We ran r2SCAN+rVV10 on atomic Cl adsorbed on hydroxylated rutile SnO2(110), with 4.7 terminal OH and 4.7 bridging OH per nm² (coverage of 0.78 × 10¹⁴ cm⁻²) (remark: not checked against measurements; depends on the slab's thickness) and found that its adsorption energy, defined as E(adsorbate/surface) − E(surface) − E(free adsorbate) is -0.73 eV and its energy of adsorption from half an isolated Cl2 molecule is 0.58 eV. We ran harmonic transition-state theory on optB88-vdW//rev-vdW-DF2 on the reaction Ta((CH3)3CN)(N(CH3)2)(NH3)* → Ta((CH3)3CN)(N(CH3)2)* + NH3* on N-terminated ε-TaN(10-11) (remark: the same calculation in rev-vdW-DF2 missed its lab check on barriers) and found that its log₁₀ of the forward rate constant kf (s⁻¹) at 200 °C is 6.1, its log₁₀ of the forward rate constant kf (s⁻¹) at 300 °C is 7.6, its log₁₀ of the forward rate constant kf (s⁻¹) at 400 °C is 8.6 and its common logarithm of the rate constant of the back reaction in s⁻¹ per site, at 300 °C and unit coverages is 2.9. When a Hf atom occupying a Ga lattice site in α-Ga2O3 (net charge +1 e) is calculated with r2SCAN meta-GGA, the distance of the hafnium atom from its nominal lattice position is 0.02 angstrom. When a Ni atom occupying a Sc lattice site in ScAl7N8 (#8) (alloy with ordered site occupancies) is calculated with r2SCAN with HSE06 band edges (remark: this method missed its lab check on levels), the zero-phonon line for hole capture in charge state -1 is 2.89 eV, the lattice relaxation energy for hole capture by the -1 charge state is 0.54 eV, the average vibrational quantum for hole capture by a center of charge -1 is 82 meV, the lower bound to the Huang-Rhys S factor for hole capture at a centre in charge state -1 is 6.5, the ΔEb (classical, nonradiative hole capture, q = -1) is 2.59 eV and the emission FWHM at 300 K for hole capture in charge state -1 is 0.51 eV. When tetragonal (P42/nmc) Hf0.5Zr0.5O2 with Y on 6.25% of the cation sites and compensating vacancies on 1.56% of the O sites (stress-free, one quasi-random Hf15Zr15Y2O63 cell) is calculated with HSE06 hybrid DFT (remark: not checked against measurements), the average high-frequency dielectric constant ε∞ is 4.54. We ran ωB97M-V//ωB97X-D3(BJ) on Br-atom loss on electron ionization of gaseous TaOBr2 (products: TaOBr⁺ + Br + 2 e⁻) (remark: not checked against measurements) and found that its 0 K thermochemical threshold energy is 12.39 eV. When the gas-phase dissociative ionization e⁻ + Si(NH2)(NMe2) → Si(NMe2) + NH2⁺ + 2 e⁻ is calculated with B2GP-PLYP-D3(BJ)//ωB97X-D3(BJ) (remark: not checked against measurements), the 0 K thermochemical threshold energy is 15.22 eV. We ran r2SCAN ΔSCF on HSE06 geometries on an O atom (bonded to 2 Si at 1.60 Å with an angle of 162°; 3.2 Å from the defect's centre; 2.2 Å into the amorphous SiO2 from the interface) at a Si dangling bond (backed by three Si) with added F (charge 0; 0.1 Å into the Si from the interface) in a stack of Si(001)–SiO2 interface model 3 (remark: atoms' shifts narrowly missed their lab check; one small model of the interface) and found that its O 1s BE shift vs. the same atom without the defect is -0.09 eV. We ran PBE0-D3(BJ) on the gas-phase reaction Nb(NEt2)5 + NH3 → Nb(NH2)(NEt2)4 + HNEt2 (remark: not checked against measurements) and found that its ΔrH(298 K) is -18.2 kJ/mol and its ΔrS(298 K, 1 bar) is 62 J/(mol K). We ran r2SCAN+rVV10 on AlEt3 adsorbed on Si0.5Ge0.5(100)-(2×1), with one H on each dimer atom (molecular adsorbate, areal density 0.82 nm⁻²) (remark: one random arrangement of the alloy; at best metastable, as a reacted form is lower in r2SCAN+rVV10) and found that its net charge of the adsorbed species by Bader partitioning is -0.01 e and its vacuum level shift ΔE_vac due to adsorption is 0.22 eV. We ran optB88-vdW//r2SCAN+rVV10 on the reaction [C2H3O2]* + Ru(tmm)(CO)3 → [C2H3O2]Ru(tmm)(CO)2* + CO (Ru(tmm)(CO)3 = tricarbonyl(trimethylenemethane)ruthenium) at a full inhibitor layer of acetic acid (bound by AcOH + OH* → C2H3O2* + H2O; 5.6 per nm²) on Cu2O(100) with 5.6×10¹⁴ cm⁻² bridging OH (copper native oxide model) (1.43 nm² periodic slab model) (remark: not checked against measurements; an unconfirmed saddle) and found that its apparent barrier (transition state vs. separated reactants) is 1.26 eV and its reaction barrier from the adsorbed state is 1.83 eV. We ran HSE06 ΔSCF on r2SCAN geometries on Au at an interstitial site in beta-Si3N4 (#176) (charge -1, atom: Au with 5 Si at 2.61 to 3.09 Å and 9 N at 2.65 to 2.92 Å, part of the defect) (remark: such values missed their lab check, which had only other elements; the frozen core may make Au's shifts too large) and found that its Au 4f core-level shift with respect to Au_Si in the -3 charge state is 0.71 eV. When the gas-phase reaction ZrCp(NMe2)3 + H2O → Zr(NMe2)3(OH) + CpH is calculated with r2SCAN-D4//PBE0-D3(BJ) (remark: not checked against measurements), the ΔrH(298 K) is 20.0 kJ/mol. We ran B3LYP-D4/C-PCM on INT2 on the aqueous-phase pathway for Si–N bond breaking by H3PO4 in the Si(NHSiH3)F2-NHSiH3 cluster model of silicon nitride (3 further explicit waters, etchant at 1 mol/L, associative path; at this point: adduct) and found that its length of the Si–N bond to the leaving group is 1.971 angstrom, its new Si–O bond length is 1.675 angstrom and its angle between the newly bound group and the leaving group at the reaction center is 88 degrees. We ran scalar-relativistic r2SCAN on an isolated neutral S–Tc atom pair (lowest-energy electronic solution found, vs. two non-interacting atoms) (remark: not checked against measurements; r2SCAN's free Tc atom has a configuration that isn't the lowest in CCSD(T)) and found that its interatomic potential energy U(r) at r = 0.9 Å is 171.9 eV, its interatomic potential energy U(r) at r = 1 Å is 105.0 eV, its interatomic potential energy U(r) at r = 1.1 Å is 64.70 eV, its interatomic potential energy U(r) at r = 1.2 Å is 39.72 eV, its interatomic potential energy U(r) at r = 1.3 Å is 23.82 eV and its interatomic potential energy U(r) at r = 1.4 Å is 13.18 eV. When HfO2:La (Pca2₁, 6.25% cation-site substitution, 1.56% of O sites vacant for charge balance) ((001) epitaxial film, -1% biaxial strain, alloy modeled by one Hf30La2O63 SQS) is calculated with GGA-PBEsol (remark: not checked against measurements), the calculated bandgap energy (counting any defect levels) is 3.5 eV.